Calculations on a single Mn adatom at an A step (with a square microfacet) of Mg(0001) with transition-state theory on r2SCAN+rVV10 (remark: this method missed its lab check on barriers; the adatom is metastable, as it's lower once it enters or rearranges the surface; only a scale, as the barrier is under 3 kT) yield an adatom jump rate per path on the terrace at 25 °C of 8.9e+11 s⁻¹, an adatom jump rate per path on the terrace at 100 °C of 9.6e+11 s⁻¹, an adatom jump rate per path on the terrace at 250 °C of 1e+12 s⁻¹ and an adatom jump rate per path on the terrace at 400 °C of 1.1e+12 s⁻¹.
With transition-state theory on RPBE with PBEsol's prefactor, we obtain for a single manganese adatom at the B-type step edge, with its triangular microfacet, on rhodium (111) (remark: the same calculation in r2SCAN+rVV10 missed its lab check on barriers) an adatom jump rate per path on the terrace at 25 °C of 2.3e+10 s⁻¹ and an adatom jump rate per path on the terrace at 100 °C of 5.8e+10 s⁻¹.
With transition-state theory on PBEsol with r2SCAN+rVV10's prefactor, we obtain for a single Nb atom adsorbed at a close-packed step of Pt(100) (remark: the same calculation in r2SCAN+rVV10 missed its lab check on barriers; the adatom is metastable, as it's lower once it enters or rearranges the surface) an adatom jump rate per path on the terrace at 25 °C of 7.4e-19 s⁻¹, an adatom jump rate per path on the terrace at 100 °C of 1.1e-12 s⁻¹, an adatom jump rate per path on the terrace at 250 °C of 1.1e-05 s⁻¹ and an adatom jump rate per path on the terrace at 400 °C of 0.090 s⁻¹.
With transition-state theory on RPBE with PBEsol's prefactor, we obtain for a single zinc adatom at the B-type step edge, with its triangular microfacet, on titanium (0001) (remark: the same calculation in r2SCAN+rVV10 missed its lab check on barriers; only a scale, as the barrier is under 3 kT) an adatom jump rate per path on the terrace at 250 °C of 3e+11 s⁻¹ and an adatom jump rate per path on the terrace at 400 °C of 4.9e+11 s⁻¹.
Calculations on a single Zn adatom at an A step (with a square microfacet) of Hf(0001) with transition-state theory on PBEsol (remark: the same calculation in r2SCAN+rVV10 missed its lab check on barriers; only a scale, as the barrier is under 3 kT) yield an adatom jump rate per path on the terrace at 400 °C of 1.7e+11 s⁻¹.
With transition-state theory on PBEsol, we obtain for a single Rh atom adsorbed at a close-packed step of V(110) (remark: the same calculation in r2SCAN+rVV10 missed its lab check on barriers; the adatom is metastable, as it's lower once it enters or rearranges the surface) an adatom jump rate per path on the terrace at 25 °C of 2.3e+06 s⁻¹, an adatom jump rate per path on the terrace at 100 °C of 3.4e+07 s⁻¹, an adatom jump rate per path on the terrace at 250 °C of 7.6e+08 s⁻¹ and an adatom jump rate per path on the terrace at 400 °C of 4.3e+09 s⁻¹.
Calculations on a single Sb adatom at a close-packed step of Ir(100) with transition-state theory on r2SCAN+rVV10 (remark: this method missed its lab check on barriers) yield an adatom jump rate per path on the terrace at 25 °C of 8.3e-07 s⁻¹, an adatom jump rate per path on the terrace at 100 °C of 0.0043 s⁻¹, an adatom jump rate per path on the terrace at 250 °C of 73 s⁻¹ and an adatom jump rate per path on the terrace at 400 °C of 16000 s⁻¹.